According to PET-OMAD-S (machine-learned potential), InGaAsN [I212121] has an arithmetic mean of the Voigt and Reuss shear moduli of 45.08 GPa, an E_Hill of 116.5 GPa, a highest Γ-point phonon frequency of the simulation cell of 529.0 1/cm and a mixing energy relative to InGaAs2 and InGaN2 in the P-4m2 structure of 119.3 meV atom⁻¹.
At the GGA-PBEsol level, a neutral cesium vacancy (13-fold site) in Cs4Au6S5 [P31m] (simulation box of 30 atoms) shows an average outward movement of the atoms coordinating the defect site of 0.030 Å and a maximum change in position of a host atom of 0.459 Å.
In the lab, bulk As2Te3 (monoclinic, C2/m) shows a band gap of 1.0 eV (0 K). According to HSE06@PBE, a sheet of arsenic telluride [C2/m] (layer count 2) has a calculated minimum vertical band gap of 0.973 eV.
At the GGA-PBEsol level, the (010) surface of Ti2NbCN2 [Imm2] (4.3 Å film) shows a work function φ of 3.0 eV.
According to DFT-LDA, a neutral O interstitial in BN [P-6m2] (36-atom cell, N-rich) (remark: doubtful: it includes the strain energy of another functional's geometry) has a formation enthalpy of 1.2 eV.
At the PET-MAD-S 1.6 (machine-learned potential) level, molybdenum substituting for titanium in TiTaSi4 [C2] (1-in-5 replacement) shows a substitution energy E_sub of 1.2 eV.
According to SevenNet-l3i5 (machine-learned potential), phosphorus substituting for silicon (next to 4 Sn) in Sn2GeSi [P3m1] (1-in-8 replacement) has a substitution energy E_sub of 0.1 eV.
According to GGA-PBE, a neutral germanium vacancy (4-fold site) in Ge3Si3N8 [R-3m] (simulation box of 28 atoms) has an average outward movement of the atoms coordinating the defect site of 0.169 Å and a maximum change in position of a host atom of 0.191 Å.
At the AM05+U level, MoV3O8 [Cm] shows a net magnetic moment μ of 0.4 μB per atom.
At the PET-OMAD-S (machine-learned potential) level, the (010) TiSi2-type titanium digermanide surface (t_film = 10.8 Å) shows a specific surface energy of 1.6 J/m².
At the DFT-LDA level, a sheet of ZrNI [R-3m] (2 layers) shows a calculated minimum vertical band gap of 1.706 eV.
At the r2SCAN+D3(BJ) level, SiGe3O8 [P3m1] (remark: doubtful: the cell and its end members may not have kept one structure) shows a mixing energy relative to SiO2 and GeO2 in the P63/mmc structure of 10.47 meV atom⁻¹.
At the rev-vdW-DF2 level, the (001) B20 RuGe surface (t_film = 9.8 Å) shows a specific surface energy of 1.9 J/m².
According to PET-OMat-S+D3(BJ) (machine-learned potential), a sheet of beta-indium monoselenide (1 monolayer) has a cleaving energy of 0.3 J/m².
At the r2SCAN+D3(BJ) level, the (11-20) cesium hexafluorobromate surface [R-3] (t_film = 11.9 Å) (remark: doubtful: it includes the strain energy of another functional's geometry) shows a specific surface energy of 0.1 J/m².
At the r2SCAN+rVV10 level, a sheet of boehmite (HAlO2) [Cmc21] (1 monolayer) shows a calculated VBM–CBM gap of 5.0 eV.
According to PET-OMAD-S (machine-learned potential), Al2AsSb [R3m] has a C44 of 28.31 GPa.
According to r2SCAN meta-GGA, a neutral zinc vacancy in smithsonite (zinc carbonate) (simulation box of 40 atoms) has a total spin magnetic moment of the cell of 2 Bohr magnetons and a maximum site-projected spin moment of 0.080 Bohr magnetons.
According to GGA-PBEsol, In2Ga4P2SbAs3 [P1] has a V/N of 24 Å^3/atom.
At the PBE0@PBE level, the (100) YTeF surface [P4/nmm] (t_film = 10.1 Å) shows a calculated minimum vertical band gap of 2.447 eV.
According to PET-MAD-S 1.6 (machine-learned potential), YSc5N6 [C2/m] has a V/N of 12 Å^3/atom.
According to PET-OMat-S (machine-learned potential), In4GaAlN6 [P3m1] has a ΔH_f of -0.2 eV per atom.
According to PBE+U, the (100) hafnium titanate surface [C2/m] (t_film = 12.2 Å) has a CBM depth below vacuum of 3.0 eV.
According to GGA-PBE, a neutral hafnium-on-magnesium antisite defect in MgHfOs2C4 [P4mm] (32-atom cell, chemical potentials of the pure elements) has a formation enthalpy of -3.0 eV.
At the GGA-PBEsol level, the (100) PtPdGeSi surface [Pmn21] (t_film = 7.1 Å) shows a specific surface energy of 1.5 J/m².
At the GGA-PBE level, Y2Hf2ZrTi3 [Fmm2] shows a ΔH_f of 0.2 eV per atom.
According to HSE06 hybrid DFT, a sheet of Ge2SeS has an ionization potential of 5.0 eV.
At the MACE-MPA-0 (machine-learned potential) level, Tl2InGaSe4 [I-42m] shows a V/N of 29 Å^3/atom.
At the optB88-vdW level, the (010) GeSi2N4 surface [P21/m] (t_film = 7.4 Å) shows a CBM depth below vacuum of 5.0 eV.
According to r2SCAN meta-GGA, a neutral platinum-on-germanium antisite defect in Ti2Pt2GeSi [P-4m2] (-0.75% biaxial strain in the (001) plane, 48-atom supercell) has a total spin magnetic moment of the cell of 2 Bohr magnetons and a maximum site-projected spin moment of 0.193 Bohr magnetons.
According to DFT-LDA, K3NaGa6 [I4mm] has a V/N of 24 Å^3/atom.
In the lab, AlAs (F-43m) shows a formation enthalpy of -27 kcal/mol. According to r2SCAN meta-GGA, zinc-blende AlAs [F-43m] has a ΔH_f of -0.6 eV per atom.